Computed values

DFT-r2SCAN run on extra O atom at an interstitial site near the amorphous HfO2/amorphous In2O3 interface, amorphous In2O3 layer, 6.9 Å away from interface 1, bonded to 2 oxygen when the charge is +2 and to 4 indium when it is -2 (remark: one site in one model; its depth differs with its charge; the same calculation in HSE06 missed its lab check) finished: spacing of the (q/q−1) and (q+1/q) charge transition levels, U_eff = ε(q/q−1) − ε(q+1/q), at q = +1 = 0.09 eV, spacing of the (q/q−1) and (q+1/q) charge transition levels, U_eff = ε(q/q−1) − ε(q+1/q), at q = 0 = 0.82 eV, spacing of the (q/q−1) and (q+1/q) charge transition levels, U_eff = ε(q/q−1) − ε(q+1/q), at q = -1 = -0.81 eV
RPBE//rev-vdW-DF2 run on NiCl2 adsorbed on Si-terminated NiSi2(111) precovered with 8.7 Cl per nm², periodic surface cell of 1.15 square nanometres (remark: the same calculation in rev-vdW-DF2 missed its lab check on clean surfaces; the surface itself rearranges) finished: adsorption energy, with more negative values meaning stronger binding = 1.29 eV
r2SCAN+rVV10 on rev-vdW-DF2 geometries run on bare m-ZrO2(-111) surface, ordered monolayer of the sulfonic acid C10H5F17O3S (R-SO3H → RSO3* + H*, R = 1H,1H,2H,2H-perfluorodecyl, H* on a surface anion) (remark: this kind of calculation missed its lab check) finished: optimal packing density in terms of energy per molecule, comparing 2.25 and 3.38 = 2.25 molecules/nm²
DFT-PBEsol run on cubic CoSi2 (Fm-3m), randomly distributed Cl_Co substitutional defects, concentration 17% on the cobalt sublattice, 5.8 per 100 sites overall (remark: many defects may have changed form on relaxing; not fully relaxed) finished: typical Cl–Cl nearest-neighbor distance = 4.00 Å, typical nearest-neighbor distance from Cl to Co = 3.25 Å, typical nearest-neighbor distance from Cl to Si = 2.21 Å, typical Co–Co nearest-neighbor distance = 3.74 Å, typical nearest-neighbor distance from Co to Si = 2.23 Å, typical Si–Si nearest-neighbor distance = 2.50 Å
rev-vdW-DF2 run on a 2-atom Al cluster on monolayer 1T-SnS2, lowest form found, unreacted with the surface (remark: the same calculation in r2SCAN+rVV10 missed its lab check; rests on an intact structure that is metastable against reacting with the surface) finished: ΔE per atom relative to bulk metal = 0.64 eV, Eb = (E_slab + n E_atom − E_cluster/slab)/n = 2.71 eV
transition-state theory on RPBE with r2SCAN+rVV10's prefactor run on single Sb adatom at a close-packed step of Cu(100) (remark: the same calculation in r2SCAN+rVV10 missed its lab check on barriers; the prefactor is assumed, and may be tenfold off) finished: Γex per path for step descent at 25 °C = 2800 s⁻¹, Γex per path for step descent at 100 °C = 180000 s⁻¹, Γex per path for step descent at 250 °C = 2e+07 s⁻¹, Γex per path for step descent at 400 °C = 2.7e+08 s⁻¹
DFT-r2SCAN run on AsGa, substitutional B impurity at the Ga site neighboring As on the Ga site, lowest-energy configuration for each charge state finished: Ω_rel at q = 0 = -11.3 Å³, (dE_f/dε_∥)_min over orientations, (001) biaxial strain, tension positive, q = 0 = 15 meV/%, max. slope of formation energy vs. (001) biaxial tensile strain across orientational variants of the defect, charge 0 = 80 meV/%, lowest slope of formation energy vs. tensile strain among defect orientations, uniaxial stress along [110], charge 0 = -50 meV/%, strain derivative of the defect formation energy for uniaxial stress along [110] (tensile strain positive), charge state 0, maximum over defect orientations = 64 meV/%
rev-vdW-DF2 run on reaction Ru(acac)2(CO)2* → Ru(acac)2(CO)* + CO* on Ru(0001) precovered with 5.7 CO per nm², 1.59 nm² cell, acac: acetylacetonate (remark: this method missed its lab check on clean surfaces' barriers; any barrier to entering the layer is left out) finished: apparent activation energy relative to the gas-phase reactant = -2.61 eV
HSE06 on r2SCAN geometries run on amorphous gallium zinc oxide with an atomic Ga:Zn ratio of 5:1, Zn atom (bonded to 4 O; 2.65 Å from the defect) at an O vacancy holding one H (charge -1; as H on metal; the missing O was bonded to 3 Ga; nearest metals Ga at 1.9 Å, Ga at 2.0 Å, Ga at 2.5 Å, Ga at 2.9 Å and Zn at 3.0 Å) (remark: such values missed their lab check; a learned potential made the glass; metals trap two of the electrons; includes a lasting rearrangement of the glass) finished: ⁶⁷Zn quadrupole coupling constant (C_Q) = -19.8 MHz
DFT (LDA) run on P42/nmc tetragonal Hf0.75Zr0.25O2, Ga on 12.5% of cation sites, compensating O vacancies on 3.12% of O sites, σ = 0, single SQS configuration, Hf21Zr7Ga4O62 (remark: not checked against measurements; the tetragonal cell is distorted, and is tetragonal only on average) finished: min(apc, bpc, cpc) = 4.991 Å, pseudocubic lattice parameter bpc, with apc ≤ bpc ≤ cpc = 5.032 Å, largest of the three pseudocubic cell lengths = 5.069 Å
DD-PBE0 on HSE06 geometries run on β-N4Si3 (P63/m), substitutional Tc impurity at the Si site, charge +2, spin 1/2, about Cs symmetry, nucleus: Tc with 4 N at 1.82 to 1.85 Å, part of the defect and with the most spin (remark: transition-metal guests' couplings missed their lab check; the orbital term is left out, and may be large) finished: a_iso for technetium-99 = -268 MHz, ⁹⁹Tc dipolar hyperfine constant b (A∥ = a + 2b) = 107 MHz
HSE06 ΔSCF run on amorphous SiO2/amorphous InGaZnO4 heterostructure, Si atom (bonded to 3 O at 1.58 to 1.69 Å and 1 Si at 2.39 Å; 1.4 Å from the defect's centre; 2.0 Å into the amorphous SiO2 from the interface) at an O vacancy (charge 0; 3.2 Å into the amorphous SiO2 from the interface) in a stack (remark: atoms' shifts narrowly missed their lab check; one small model of the interface; the frozen core made Si's shifts 12% too large in test molecules) finished: Si 2p CLS vs. the same atom with the defect absent = -0.58 eV
r2SCAN on r2SCAN+rVV10 geometries run on free-standing Hf0.5Zr0.5O2 slab (parent phase: tetragonal P42/nmc, orientation: (101), cation layers: 6), 3.6 × 3.6 × 5.2 Å indexing cell, Hf and Zr planes alternating, bare, 2 Hf replaced by Nd with 1 O vacancy per 45 Å², dopants in the central layers (remark: not checked against measurements; includes the doped film's leaving its phase) finished: Nd dopant solution energy vs. hexagonal Nd2O3 taken in and monoclinic HfO2 expelled = -0.569 eV per Nd, magnitude of the doping-induced change in the vacuum-level step = 0.42 eV
DFT-r2SCAN run on amorphous indium gallium oxide with an atomic In:Ga ratio of 2:1, O atom (bonded to 1 In and 2 Ga; to 2 In and 2 Ga without the defect; 2.83 Å from the defect) at an O vacancy (charge +2; the missing O was bonded to 2 In and 1 Ga; nearest metals Ga at 2.6 Å, In at 2.6 Å, In at 2.8 Å, In at 3.2 Å and In at 3.4 Å) (remark: such values missed their lab check; a learned potential made the glass; includes a lasting rearrangement of the glass) finished: C_Q(¹⁷O) = 5.49 MHz, EFG asymmetry parameter η = 0.42
ωB97M-V//r2SCAN+rVV10 run on hydroxylated α-Al2O3(0001), with 15.3 bridging OH per nm², reaction O-AlMe(OiPr)* + O3 → O-AlMe(OCMe2-OOOH)* (oxidant's insertion; following O-H* + AlMe2(OiPr) → O-AlMe(OiPr)* + CH4; the grafted Al is bonded to one O and one OH of the surface), 1.37 nm² cell (remark: not checked against measurements; an electron probably moves on adsorption; its electronic state is in doubt; the surface has already gained unpaired spins) finished: E_ads before reaction (negative = bound) = -1.17 eV
r2SCAN-D4//ωB97X-D3(BJ) run on the gas-phase oxidative addition Ru(CH2CHCH2)2 + SiH2Cl2 → Ru(CH2CHCH2)2(SiH2Cl)Cl (remark: the same calculation in ωB97M-V missed its lab check on activation energies) finished: singlet TS enthalpy at 298 K with respect to the isolated reactants (step 2 of 2) = -55.5 kJ/mol
PBE0-D3(BJ)/SMD//B3LYP-D4 run on aqueous cleavage of the Si-O bond of Si(OH)3-OGe(OH)3 (a cluster model of SiGe's oxide) by HF with HCl, microsolvated by 3 additional H2O, c(preassociated etchant) = 1 mol/L, associative path (remark: this method missed its lab check) finished: Gibbs free energy of association of the separated reactants into the reactant complex at 25 °C = 0.2 kJ/mol, Gibbs free energy of the first transition state (Si-F bond formation) relative to the separated reactants at 25 °C = 55.2 kJ/mol, Gibbs free energy at 25 °C of adduct intermediate Int1 referenced to the infinitely separated reactants = 25.0 kJ/mol, ΔG of TS2 vs. separated reactants (H transfer, 25 °C) = 26.4 kJ/mol, Gibbs free energy of the second intermediate (adduct) relative to the separated reactants at 25 °C = 13.8 kJ/mol, ΔG(separated reactants → Si-O cleavage TS3) at 25 °C = 21.6 kJ/mol
HSE06 on r2SCAN geometries run on Zn2SnO4 (P4122) doped with 1.5×10^21 cm^-3 Ta on Zn sites (6.25% substitution), neutral dopants periodically arranged on sites of symmetry 1 with 6-fold oxygen coordination, undoped lattice constants from r2SCAN, SOC omitted (remark: not checked against measurements; the conduction band edge is ill-defined) finished: doping-induced shift of the lowest sublevel of the split conduction band edge (majority spin) = -1.278 eV, spectral weight of the lowest sublevel of the split conduction band edge (majority spin) = 39 %, doping-induced shift of the second-lowest majority-spin CBM sublevel = 0.585 eV, majority-spin weight of the second-lowest level split from the CBM = 54 %
PBE0-D3(BJ)//ωB97X-D3(BJ) run on gas-phase protolysis TaH3Cp2 + CH3CH2OH → TaH2(CH3CH2O)Cp2 + H2 (remark: the same calculation in ωB97M-V missed its lab check on activation energies) finished: enthalpy of the singlet transition state relative to the separated reactants at 298 K = 124.4 kJ/mol
DFT-r2SCAN run on single Zr atom inserted into an amorphous SiN:H network with 20 at.% H, q = +4, ensemble mean over amorphous models, lowest-energy site in each (remark: this method missed its lab check; the glass is a bond-switching model) finished: shortest Zr–X distance (X = any atom) = 2.06 Å
DFT-HSE06 run on hexagonal La2O3 (P-3m1), substitutional Fe impurity at the La site (remark: less sure for a partly filled d or f shell; r2SCAN misplaces the host's 4f levels; a charge may not be stable; the host's gap may be too narrow; this method missed its lab check) finished: transition level ε(2−/3−) measured from the VBM = 5.14 eV, transition level ε(2−/3−) measured down from the CBM = 0.09 eV
harmonic transition-state theory on optB88-vdW//rev-vdW-DF2 run on the reaction H2* → 2 H* on Ir(211) precovered with 2.2 (Cp) per nm², 1.82 nm² cell (remark: the same calculation in rev-vdW-DF2 missed its lab check on clean surfaces' barriers; any barrier to entering the layer is left out; the saddle is mainly another motion than the bond's breaking) finished: log10(sr) at 300 °C, with sr the reactive sticking coefficient without blocking by the layer = -0.8
PBE0-D3(BJ)//ωB97X-D3(BJ) run on gas-phase reaction Mo(cyclo[CH2CHCHCHCHCHCH])(CO)2 + Si(OH)(NH2)3 → MoH(cyclo[CH2CHCHCHCHCHCH])(OSi(NH2)3)(CO)2, second reactant: a molecular model of a silanol on nitride; surface modeled: silicon nitride (remark: not checked against measurements) finished: enthalpy of the singlet transition state relative to the separated reactants at 298 K = -0.7 kJ/mol
r2SCAN ΔSCF on r2SCAN+rVV10 geometries run on clean Mo(110), C atom (bonded to 3 H and C; one of 6 alike) of intact adsorbed W(NtBu)2(NMe2)2, coverage 0.65 × 10¹⁴ cm⁻² (remark: its lab check passed, but had no case like this; partly dissociated, with a bond stretched by over 18%; at best metastable, as a reacted form is lower) finished: BE(C 1s) relative to the Fermi edge with single-line experimental calibration = 284.44 eV